compound  symmetry  system  functional  remark  result
Rb₂TeAt₆  I4/m, No. 87  -  DFT (LDA)  -  calculated widest band gap in the vicinity of the Fermi level 1.115 eV; calculated gap between the highest occupied and lowest unoccupied levels 1.115 eV
Ta₂SrBa₃O₉  P3̄m1, No. 164  Ni incorporated on the Ta sublattice, site fraction 1/4  r²SCAN+rVV10  -  total magnetic moment per cell 1 Bohr magnetons; maximum spin magnetic moment on a single atom 0.223 Bohr magnetons
Ni₃Pt₄Mo  C2/m, No. 12  -  r²SCAN+rVV10  -  D(E) averaged from about 0.4 eV below to about 0.4 eV above EF 1.062 states/eV per atom; spin polarization near the Fermi level -31.63 %; maximum spin magnetic moment on a single atom 0.972 Bohr magnetons
CdCaCs₂I₆  -  (101̄0)-oriented slab, with a thickness of about 7 Å  rev-vdW-DF2  -  electron affinity 2.9 eV
Sr₁₀Si₁₀O  C2/m, No. 12  Ba incorporated on the Sr sublattice (14-fold site), site fraction 1/20  PET-OMAD-S (machine-learned potential)  -  substitutional energy 0.9 eV
CuAg₃  P4/nmm, No. 129  (100) face, d_slab = 5.7 Å  EAM (force field)  -  surface energy γ 1.1 J m⁻²
AuIr₂Si₂  I4/mmm, No. 139  -  HISS+SOC  -  D(E) averaged from about 0.2 eV below to about 0.2 eV above EF 0.127 states/eV per atom
Cu9Al2Ge  P4/mmm  neutral O interstitial, 48-atom cell, from the pure elements  DFT (LDA)  doubtful: it includes the strain energy of another functional's geometry  defect formation enthalpy ΔHf -1.5 eV